Calculated properties

* Sc₃CoAl₃Sn₂ [P31m], cadmium dopant on an aluminum site (Cd(Al)), 1 out of 9: r²SCAN unit cell dimension a 6.995 Å, lattice parameter c 4.079 Å, mean distance between the dopant and its 10 nearest neighbours 2.900 Å, lattice volume change on a per-atom basis 1.206 %
* Zn₇Se₂Te₅ [Cm], antimony dopant on a tellurium site (Sb(Te)) (site 1 of 5), 1 out of 15: r²SCAN unit cell dimension a 7.322 Å, b 4.227 Å, lattice parameter c 24.40 Å, mean distance between the dopant and its 4 nearest neighbours 2.582 Å, lattice volume change on a per-atom basis -0.132 %
* C54 TiSi₂ [Fddd], iron dopant on a titanium site (Fe(Ti)), 1 out of 12: r²SCAN unit cell dimension a 4.738 Å, b 8.173 Å, lattice parameter c 8.497 Å, mean distance between the dopant and its 10 nearest neighbours 2.617 Å, lattice volume change on a per-atom basis -1.763 %
* La2ScPt4Ga3 [P-4m2]: r²SCAN unit cell dimension a 4.211 Å, lattice parameter c 11.29 Å
* Cr₂Hf₂WC₅ [R-3m], molybdenum dopant on a tungsten site (Mo(W)), 1 out of 4: r²SCAN unit cell dimension a 3.147 Å, lattice parameter c 37.33 Å, mean distance between the dopant and its 6 nearest neighbours 2.189 Å, lattice volume change on a per-atom basis -0.026 %
* V3CrSe8 [R-3m], S substituting for Se (next to 1 Cr and 2 V), 1 in 16: rVV10 unit cell dimension a 6.780 Å, lattice parameter c 18.92 Å, mean distance between the dopant and its 3 nearest neighbours 2.338 Å, lattice volume change on a per-atom basis -0.335 %
* Ca₄TiN₄ [P-1], arsenic dopant on a nitrogen site (As(N)) (site 2 of 4), 1 out of 16: HSE unit cell dimension a 6.003 Å, b 5.971 Å, lattice parameter c 9.409 Å, mean shortest interatomic distance from the doping site 2.446 Å, lattice volume change on a per-atom basis 4.333 %
* orthorhombic MgGeN₂ [Pna2₁], arsenic dopant on a nitrogen site (As(N)) (site 2 of 2), 1 out of 16: HSE unit cell dimension a 5.621 Å, b 6.689 Å, lattice parameter c 5.233 Å, mean distance between the dopant and its 4 nearest neighbours 2.363 Å, lattice volume change on a per-atom basis 5.113 %
* Ta₂W₂Mo [R-3m], hafnium dopant on a tungsten site (Hf(W)), 1 out of 14: r²SCAN unit cell dimension a 4.565 Å, lattice parameter c 13.84 Å, mean distance between the dopant and its 8 nearest neighbours 2.835 Å, lattice volume change on a per-atom basis 0.795 %
* In7GaSe8 [P3m1]: r2SCAN+D3(BJ) unit cell dimension a 3.987 Å, lattice parameter c 33.60 Å
* LaIrSn [P31m], zinc dopant on a tin site (Zn(Sn)), 1 out of 9: r²SCAN unit cell dimension a 7.479 Å, lattice parameter c 4.247 Å, mean distance between the dopant and its 12 nearest neighbours 3.157 Å, lattice volume change on a per-atom basis -0.803 %
* TaW₄Mo [P2₁/m]: r²SCAN unit cell dimension a 5.524 Å, b 4.497 Å, lattice parameter c 7.799 Å, theoretical density 17.35 g/cm³, average nearest-neighbor distance 2.729 Å, β angle of the conventional unit cell 90.02 °
* SrIr2In2 [I4/mmm], Cd substituting for In, 1 in 10: r²SCAN unit cell dimension a 4.491 Å, lattice parameter c 11.12 Å, mean distance between the dopant and its 4 nearest neighbours 2.784 Å, lattice volume change on a per-atom basis -0.133 %
* HfSe₂ [C2/m]: r2SCAN+D3(BJ) unit cell dimension a 6.484 Å, b 3.745 Å, lattice parameter c 18.88 Å, theoretical density 7.361 g/cm³, average nearest-neighbor distance 2.662 Å, mean bond length at the Se site for 3-fold coordination 2.662 Å [measured: HfSe2 (P-3m1): density = 7.46 g/cm³]
* alpha-SnO [P4/nmm], carbon dopant on an oxygen site (C(O)), 1 out of 16: r2SCAN+rVV10 unit cell dimension a 3.791 Å, lattice parameter c 4.711 Å, mean distance between the dopant and its 4 nearest neighbours 2.163 Å, lattice volume change on a per-atom basis -1.138 %
* BaHfS₃ [Cmmm], bismuth dopant on a hafnium site (Bi(Hf)), 1 out of 6: r²SCAN unit cell dimension a 7.047 Å, b 14.79 Å, lattice parameter c 4.974 Å, mean distance between the dopant and its 6 nearest neighbours 2.736 Å, lattice volume change on a per-atom basis 3.543 %